Calculated properties

Task: estimate the DFT-r2SCAN result for Ru2Co3 in Immm.
Answer: ΔH_f 0.1 eV atom⁻¹

Task: estimate the DFT-HSE06 result for the monoclinic Fe4 Ni1 Pd2 Pt2 (100) surface in #12 (16.1 Å slab).
Answer: magnetization M 1.7 μB per atom

Task: estimate the rev-vdW-DF2 result for the (001) surface of Ir5Rh4 in Immm (22.8 Å film).
Answer: work function Φ 5.8 eV

Q: What does BEEF-vdW give for the monoclinic Mo1 Ta3 W1 (110) surface in #12 (8.6 Å slab)?
A: The work function Φ is 4.5 eV.

Q: What does DFT-PBEsol give for Ti2Pt2NiCuZn2 in P-4m2?
A: The DOS near E_F (about ±0.4 eV) is 0.714 states/eV per atom.

Task: estimate the DFT-PBEsol result for a neutral scandium vacancy (V_Sc) (next to 8 Ag and 6 Sc) in monoclinic Ag3 Mg2 Sc3 in #12 (32-atom supercell, referenced to the pure elements) (remark: doubtful: it relaxed to a cell whose proportions differ from the given one's by over 8%).
Answer: defect formation enthalpy ΔH_f 1.6 eV

Q: What does DFT-PBEsol give for lutetium substituting for yttrium (Lu_Y) in monoclinic Al1 O6 Sc1 Y2 in #14 (on 1 of 8 sublattice sites)?
A: The ΔE_sub is 0.2 eV.

Task: estimate the DFT-PBEsol result for the hexagonal Ca2 Ga3 Ru1 (101̄0) surface in #194 (14.2 Å slab).
Answer: work function Φ 2.7 eV

Q: What does DFT-HSE06 give for the (100) surface of B11 TiAu in P4/nmm (6.6 Å film) (remark: doubtful: it includes the strain energy of another functional's geometry)?
A: The surface energy σ is 2.0 J/m².

Task: estimate the DFT-PBEsol result for tetragonal Ge3 N4 O3 Y2 in #113.
Answer: directionally averaged hole effective mass (harmonic mean) 1.815 mₑ, shear modulus (VRH average) 70.49 GPa, E_VRH 180.9 GPa, elastic stiffness coefficient c11 239.3 GPa and elastic stiffness coefficient c12 116.7 GPa

Q: What does DFT-PBEsol give for orthorhombic Mg2 Nb1 Sb3 in #63?
A: The power reflection coefficient at 589 nm is 53.01 %, the extinction coefficient κ (λ = 589 nm) is 3.095, the real part of the complex refractive index at 193 nm is 0.918 and the extinction coefficient κ (λ = 193 nm) is 2.412.

Q: What does DFT-HSE06 give for Sc substituting for W in WTi2O6 in C222 (1 in 4)?
A: The DOS near E_F (about ±0.4 eV) is 0.078 states/eV per atom, the spin polarization around the Fermi energy is 92.19 %, the total magnetization of the cell is 5 Bohr magnetons and the largest atomic spin magnetic moment is 0.595 Bohr magnetons.

Task: estimate the DFT-PBEsol result for monoclinic Os2 Pd4 Ru1 in #12.
Answer: atomic volume 14 Å3/atom

Task: estimate the r²SCAN0 result for vanadium substituting for tantalum in tetragonal Ta1 Te4 in #124 (on 1 of 8 sublattice sites).
Answer: total magnetization of the cell 2 Bohr magnetons and largest atomic spin magnetic moment 2.383 Bohr magnetons

Q: What does DFT-r2SCAN give for a sheet of MgSnAt4?
A: The theoretical largest E_g near the Fermi energy is 2.089 eV and the theoretical E_gap (HOMO-LUMO) is 2.089 eV.

Task: estimate the DFT-r2SCAN result for a neutral hafnium-on-niobium antisite defect (Hf_Nb) in tetragonal C1 Hf2 N3 Nb2 in #123 (supercell of 32 atoms).
Answer: DOS near E_F (about ±0.4 eV) 0.374 states/eV per atom

Task: estimate the SOGGA result for monoclinic Bi1 Sb1 Sc3 Te1 in #5.
Answer: theoretical energy gap 0.0 eV

Q: What does DFT-HSE06 give for Se substituting for W in ZnWO4 in P2/c (1 in 4)?
A: The theoretical largest E_g near the Fermi energy is 3.766 eV and the theoretical E_gap (HOMO-LUMO) is 3.766 eV.

Q: What does MACE-MPA-0 (machine-learned potential) give for tetragonal Cd1 Mg1 O4 Zn2 in #119?
A: The bulk modulus B is 148 GPa.

Q: What does DFT-HSE06 give for oxygen substituting for nitrogen (O_N) (site 2 of 8) in rhombohedral In1 N2 Sc1 in #160 (on 1 of 24 sublattice sites) (remark: doubtful: it includes the strain energy of another functional's geometry)?
A: The ΔE_sub is -2.4 eV.

Task: estimate the DFT-r2SCAN result for As substituting for Sn in Ti3Sn in Pm-3m (1 in 8).
Answer: cell parameter a 4.133 angstrom, average distance from the dopant site to its 12 nearest neighbors 2.837 angstrom and relative change in volume per atom -1.534 %

Q: What does MACE-MPA-0+D3(BJ) (machine-learned potential) give for a neutral Zn vacancy in La2CdZnAs2O2 in P-4m2 (32-atom cell, from the pure elements)?
A: The defect formation enthalpy ΔH_f is 1.1 eV.

Task: estimate the DFT-r2SCAN result for tetragonal Pd1 Ta1 Zn2 in #123.
Answer: DOS near E_F (about ±0.4 eV) 0.399 states/eV per atom

Task: estimate the DFT-PBEsol result for triclinic Cs2 Se1 Te2 Tl2 in #2.
Answer: theoretical energy gap 0.0 eV